When the reaction AlH2* + NiCl2* → AlH2Cl* + NiCl* on Al-terminated Ni2Al3(10-11) is calculated with harmonic transition-state theory on optB88-vdW//rev-vdW-DF2 (remark: the same calculation in rev-vdW-DF2 missed its lab check on barriers), the log10 of the forward rate constant in s⁻¹ (200 °C, per site at unit coverages) is 5.5, the log10 of the forward rate constant in s⁻¹ (300 °C, per site at unit coverages) is 6.8, the log10 of the forward rate constant in s⁻¹ (400 °C, per site at unit coverages) is 7.7 and the log10 of the backward rate constant in s⁻¹ (300 °C, per site at unit coverages) is 5.1.
When SiCl4 adsorbed on the Si-terminated NiSi2(111) surface pre-covered by 5.2 Cl nm⁻² (surface cell area 1.15 nm²) is calculated with RPBE//rev-vdW-DF2 (remark: the same calculation in rev-vdW-DF2 missed its lab check on clean surfaces), the adsorption energy (negative if bound) is 0.19 eV and the change in adsorption energy from the clean surface (positive if weaker) is -0.04 eV.